r²SCAN+rVV10 run on C12H15ClFN (space group P2_1) finished: ΔE_f = -0.14 eV per atom
r2SCAN meta-GGA run on WMoC2 (space group Pmm2) finished: ΔE_f = -0.17 eV per atom
r²SCAN+rVV10 run on C10H8ClCuN2S (space group P-1) finished: ΔE_f = -0.04 eV per atom
r2SCAN meta-GGA run on Zr5Co6Zn (space group Immm) finished: ΔE_f = -0.27 eV per atom
r²SCAN+rVV10 run on LaSe2 (space group I4/mmm) finished: ΔE_f = -1.99 eV per atom
r²SCAN+rVV10 run on C19H14F2O5 (space group P-1) finished: ΔE_f = -0.31 eV per atom
r²SCAN+rVV10 run on Bi3SeBr7 (space group P3m1) finished: ΔE_f = -0.76 eV per atom
r²SCAN+rVV10 run on BaTeSe3 (space group P2_1/c) finished: ΔE_f = -1.00 eV per atom
r2SCAN meta-GGA run on TlBa2Nb3O10 (space group P4/mmm) finished: ΔE_f = -2.90 eV per atom
r2SCAN meta-GGA run on YMn3Ge2 (space group P6_3/mmc) finished: ΔE_f = -0.46 eV per atom
r²SCAN+U run on Yb2Be2NiSi2O10 (space group P21/c) finished: ΔE_f = -3.07 eV per atom
r²SCAN+rVV10 run on Na2UZr2Se6 (space group C2/m) finished: ΔE_f = -1.55 eV per atom
r2SCAN meta-GGA run on Y2Pd3Si2 (space group C2/m) finished: ΔE_f = -0.95 eV per atom
r2SCAN meta-GGA run on La2Rh3IrSi4 (space group P-4m2) finished: ΔE_f = -1.08 eV per atom
r²SCAN+U run on Cr2P4O13 (space group P2_1/c) finished: ΔE_f = -2.44 eV per atom
r2SCAN meta-GGA run on Ni6Cu5Sb (space group P2/m) finished: ΔE_f = 0.02 eV per atom
r2SCAN meta-GGA run on TiCrP (space group Pnma) finished: ΔE_f = -0.94 eV per atom
r2SCAN meta-GGA run on BiZnF6 (space group R-3) finished: ΔE_f = -2.32 eV per atom
r2SCAN meta-GGA run on BaSrSi4 (space group Pnma) finished: ΔE_f = -0.39 eV per atom
r2SCAN meta-GGA run on CePd5Al2 (space group I4/mmm) finished: ΔE_f = -0.89 eV per atom
r2SCAN meta-GGA run on SrLa2HfO6 (space group R3) finished: ΔE_f = -3.59 eV per atom
r2SCAN meta-GGA run on Nd2AuP3 (space group Pnma) finished: ΔE_f = -1.19 eV per atom
r2SCAN meta-GGA run on Na5AuAs2 (space group R-3m) finished: ΔE_f = -0.57 eV per atom
r²SCAN+U+rVV10 run on CsRb2CoCl5 (space group I4/mcm) finished: ΔE_f = -1.91 eV per atom
r2SCAN meta-GGA run on Mn2IrPt5 (space group Pbam) finished: ΔE_f = -0.44 eV per atom
r2SCAN meta-GGA run on Sr2SnO2Se2 (space group C2/m) finished: ΔE_f = -2.10 eV per atom
r²SCAN+rVV10 run on Ca4BiSbO (space group I4mm) finished: ΔE_f = -1.82 eV per atom
r²SCAN+rVV10 run on Ni5SiS2 (space group I4/mmm) finished: ΔE_f = -0.47 eV per atom
r2SCAN meta-GGA run on HfCo4B (space group P6/mmm) finished: ΔE_f = -0.23 eV per atom
r2SCAN meta-GGA run on Mg14AgAl (space group P4/mmm) finished: ΔE_f = 0.00 eV per atom
r2SCAN meta-GGA run on Ga3Bi (space group P6_3/mmc) finished: ΔE_f = 0.20 eV per atom
r²SCAN+rVV10 run on LaCeGeCl2 (space group P3m1) finished: ΔE_f = -1.96 eV per atom